Calculated properties

formula & symmetry & system & method & result \\
\hline
Ga3IrSeS2 & Cm & - & r²SCAN+rVV10 & ρ 6.90 g/cm³; decomposition energy ΔE_d (compound minus competing phases) -1 meV atom⁻¹; cohesion energy 4.35 eV/atom \\
Ho(IO3)3 & R-3 & - & r2SCAN meta-GGA & ion-clamped dielectric constant (r²SCAN) 3.62 \\
In3PTe2 & R3m & - & r2SCAN meta-GGA & magnetic moment 0.00 μB/atom \\
LuAuS2 & R-3m & - & r²SCAN+rVV10 & magnetic moment 0.00 μB/atom \\
BaCS3 & R3m & - & r²SCAN+rVV10 & highest hole effective mass in any crystal direction 2.04 m_e; splitting between the top two valence bands at the VBM 0.53 eV; smallest vertical gap to the next band up among states near the conduction band edge 1.74 eV; smallest vertical energy distance from the hole band to the next band near the VB edge 0.47 eV \\
Ba2AuInO5 & P4/mmm & - & an independent-particle absorption spectrum (r²SCAN+rVV10, shifted to HSE06's gap) & birefringence value (Δn) at λ = 589 nm 0.287; refractive index n (λ = 589 nm) 2.26; calculated absorption onset offset E_onset − E_g 1.19 eV \\
rocksalt LaSb & Fm-3m & - & PBEsol, quasi-harmonic to first order & mean linear thermal expansivity at 300 K calculated with the PBEsol functional 9.8 ppm/K; average linear thermal expansion coefficient from 300 to 1000 K calculated with PBEsol 10.0 ppm/K; mode-averaged Grüneisen parameter at 300 K calculated with the PBEsol functional 1.38; (∂P/∂T)_V at 300 K from PBEsol 1.67 MPa/K \\
K3Sb4O10(BO3) & P-1 & - & r2SCAN meta-GGA & ρ 4.54 g/cm³; decomposition energy ΔE_d (compound minus competing phases) -11 meV atom⁻¹; cohesion energy 4.51 eV/atom \\
CuScS2 & P3m1 & - & r2SCAN meta-GGA & ρ 3.96 g/cm³; decomposition energy ΔE_d (compound minus competing phases) -30 meV atom⁻¹; cohesion energy 4.95 eV/atom \\
anatase-type TaON & - & - & r2SCAN meta-GGA & ρ 8.93 g/cm³; decomposition energy ΔE_d (compound minus competing phases) 74 meV atom⁻¹; cohesion energy 7.30 eV/atom \\
PtI2 & C2/m & temperature: 300, carriers: electrons, doping: 19 & phonons at Γ and the response to a field (r²SCAN+D4) & ε_s (AMSET input) 6.6; ħω_po 15 meV \\
KLa4Ti3NbO15 & P-3 & - & r2SCAN meta-GGA & atomic volume 12.4 Å³/atom \\
Ac2Th2O6Te & Cmcm & - & r²SCAN, averaged at 300 K & ⟨m_h*⟩ 0.64 m_e \\
YbZnGa & P6_3/mmc & - & a learned potential, harmonic, on a structure that the potential relaxed and DFT didn't & wavenumber of the lowest-lying q = 0 optical phonon computed with an ML potential (negative for an unstable mode) 22 cm-1; ω_max(Γ) (MLIP, no LO-TO splitting) 218 cm-1; lowest phonon frequency at cell-doubling wavevectors from a machine-learning potential (negative if imaginary) -38 cm-1; most negative phonon frequency (MLIP, 0 if no imaginary modes) -38 cm-1; upper limit of the phonon spectrum predicted by an ML potential 224 cm-1 \\
NaCaSb & F-43m & - & r2SCAN meta-GGA & magnetic moment 0.00 μB/atom \\
Mo3C2 & Pmn2_1 & - & r2SCAN meta-GGA & ρ 8.89 g/cm³; decomposition energy ΔE_d (compound minus competing phases) 81 meV atom⁻¹; cohesion energy 6.49 eV/atom; DOS at the Fermi level 0.41 per eV per atom \\